DFT results

HSE06 predicts that O_S in tetragonal PdS (1/16 substitution) has a calculated widest band gap in the vicinity of the Fermi level of 0.890 eV and a calculated HOMO-LUMO gap of 0.890 eV. Experimentally, undoped PdS (P42/m) has a band gap of 1.6 eV.
M05-2X gives neutral Va_S in Mo2SSe3 [Pmm2] (48-site supercell) a calculated widest band gap in the vicinity of the Fermi level of 2.957 eV and a calculated HOMO-LUMO gap of 2.957 eV.